{"formula": "CoCuMg2O6", "sg": "R3", "xc": "DFT-r2SCAN", "formation energy [eV/atom]": -1.59}
{"formula": "AgCoRuV", "sg": "Pmmm", "xc": "DFT-PBEsol", "remark": "doubtful", "formation energy [eV/atom]": 0.21}
{"formula": "CdGe3C2", "sg": "P3m1", "xc": "DFT-HSE06", "remark": "doubtful: it includes the strain energy of another functional's geometry", "formation energy [eV/atom]": 0.97}
{"formula": "BrClILa", "sg": "P-1", "xc": "MS1", "remark": "doubtful: it includes the strain energy of another functional's geometry", "formation energy [eV/atom]": -2.13}
{"formula": "VRuCoCd", "sg": "P4mm", "xc": "DFT-PBEsol", "formation energy [eV/atom]": -0.04}
{"formula": "Fe2Ga2S5", "sg": "P6_3/mmc", "xc": "mBEEF", "remark": "doubtful: it includes the strain energy of another functional's geometry", "formation energy [eV/atom]": -0.58}
{"formula": "tetrafluorobenzene (C6H2F4)", "sg": "P2_1/c", "xc": "rVV10", "formation energy [eV/atom]": -0.70}
{"formula": "Co6Ga2Al", "sg": "C2/m", "xc": "DFT-HSE06", "remark": "doubtful: it includes the strain energy of another functional's geometry", "formation energy [eV/atom]": -0.25}
{"formula": "AgScSe2", "sg": "R-3m", "xc": "DFT-PBEsol", "formation energy [eV/atom]": -1.04}
{"formula": "PbSe3Zr", "sg": "Pnma", "xc": "PET-OMAD-S (machine-learned potential)", "formation energy [eV/atom]": -0.99}
{"formula": "AsCsO4Rb2", "sg": "I-42m", "xc": "MACE-MPA-0 (machine-learned potential)", "formation energy [eV/atom]": -1.77}
{"formula": "BiInTa6", "sg": "Pm-3", "xc": "r²SCAN+rVV10", "remark": "doubtful: it includes the strain energy of another functional's geometry", "formation energy [eV/atom]": 0.13}